DFT results

TaMoN2 (No. 187), (11-20) surface plane, slab thickness = 5.7 Å
functional: DFT-PBEsol
DOS within ~0.2 eV of EF: 0.470 states/eV per atom

Mg2Rh3In (No. 123)
functional: MS1
DOS within ~0.2 eV of EF: 0.384 states/eV per atom

Rh2Co, (0001)-oriented film, roughly 13 Å in thickness, a {111} face of the cubic parent, outermost rhodium substituted with ruthenium
functional: DFT (LDA)
DOS within ~0.2 eV of EF: 1.405 states/eV per atom
DOS spin polarization near EF: -15.28 %
maximum spin magnetic moment on a single atom: 1.587 μB

Fe5Co4 (No. 139), (110) surface plane, slab thickness = 5.9 Å
functional: DFT-PBEsol
DOS within ~0.2 eV of EF: 0.896 states/eV per atom
DOS spin polarization near EF: -55.15 %
maximum spin magnetic moment on a single atom: 2.757 μB

ZrTi2C3 (No. 139), (110) surface plane, slab thickness = 8.9 Å
functional: r2SCAN+SOC
DOS within ~0.2 eV of EF: 0.163 states/eV per atom

PdAuAl4 (No. 123), (101) surface plane, slab thickness = 3.4 Å
functional: DFT-PBEsol
remark: doubtful
DOS within ~0.2 eV of EF: 0.413 states/eV per atom

InSnBi (No. 156), (11-20) surface plane, slab thickness = 8.5 Å
functional: TM
remark: doubtful
DOS within ~0.2 eV of EF: 0.517 states/eV per atom

MgSc2Hf (R-3m), (10-10) surface, 4.6 Å film
functional: hybrid DFT (HSE06)
DOS within ~0.2 eV of EF: 1.096 states/eV per atom

Ca4PdAu2Ag (No. 166), (11-20) surface plane, slab thickness = 7.6 Å
functional: DFT-PBEsol
remark: doubtful
DOS within ~0.2 eV of EF: 0.520 states/eV per atom

BaSrGe3 (No. 63), (001) surface plane, slab thickness = 10.5 Å
functional: HISS
DOS within ~0.2 eV of EF: 0.321 states/eV per atom

Ag4Cu3 (C2/m)
functional: r2SCAN+SOC
DOS within ~0.2 eV of EF: 0.269 states/eV per atom

Ti2AlN (P63/mmc), (10-10) surface, 7.7 Å film
functional: DFT (LDA)
DOS within ~0.2 eV of EF: 0.789 states/eV per atom

Pd2Au2Ag3 (No. 12)
functional: optB88-vdW
DOS within ~0.2 eV of EF: 0.309 states/eV per atom

WMo4Ge10 (No. 69), (010) surface plane, slab thickness = 8.2 Å
functional: hybrid DFT (HSE06)
DOS within ~0.2 eV of EF: 0.362 states/eV per atom

SrZn2Ge2 (No. 129), (100) surface plane, slab thickness = 8.7 Å
functional: DFT-PBEsol
DOS within ~0.2 eV of EF: 0.320 states/eV per atom

La5ScZn4, (110)-oriented film, thickness ≈ 8 Å, Cu substituted for the outermost Zn
functional: hybrid DFT (HSE06)
DOS within ~0.2 eV of EF: 0.869 states/eV per atom

Zr2ZnAl (No. 38), (010) surface plane, slab thickness = 6.7 Å
functional: DFT (r2SCAN)
DOS within ~0.2 eV of EF: 0.862 states/eV per atom

FePdNi4 (C2/m), (100) surface, 11.3 Å film
functional: hybrid DFT (HSE06)
DOS within ~0.2 eV of EF: 0.284 states/eV per atom
DOS spin polarization near EF: -17.59 %
maximum spin magnetic moment on a single atom: 3.503 μB

Co3Cu4 (No. 160), (11-20) surface plane, slab thickness = 5.0 Å
functional: DFT (r2SCAN)
DOS within ~0.2 eV of EF: 0.518 states/eV per atom
DOS spin polarization near EF: -42.28 %
maximum spin magnetic moment on a single atom: 2.119 μB

HfVO4, (001) film, about 10 Å thick ({110} on the underlying tetragonal axes), with S for the outermost O
functional: DFT (r2SCAN)
DOS within ~0.2 eV of EF: 0.178 states/eV per atom
DOS spin polarization near EF: 75.00 %
maximum spin magnetic moment on a single atom: 1.704 μB

TiPd2Au4 (No. 12), (100) surface plane, slab thickness = 13.5 Å
functional: DFT (r2SCAN)
DOS within ~0.2 eV of EF: 0.513 states/eV per atom

CaSc2Pd2 (No. 127), (100) surface plane, slab thickness = 3.9 Å
functional: DFT (r2SCAN)
DOS within ~0.2 eV of EF: 1.047 states/eV per atom

Pt2Pd3Zn2, (100)-oriented film, thickness t ≈ 13 Å (ordered-cell indices)
functional: DFT-PBEsol
remark: doubtful: the average over energy may be far from the value at the Fermi level itself, and can even change the other way
DOS within ~0.2 eV of EF: 0.806 states/eV per atom

Au3Ag2In (No. 10), (001) surface plane, slab thickness = 6.4 Å
functional: DFT (r2SCAN)
remark: doubtful: the k-mesh, or the interpolation on it, may be too coarse
DOS within ~0.2 eV of EF: 0.358 states/eV per atom